crystal; symmetry; case; functional; calculated band gap [eV]
Ca3Au2AgIn3; P-62m; (10-10) face, 6.8 Å thick film; hybrid DFT (HSE06); 0.0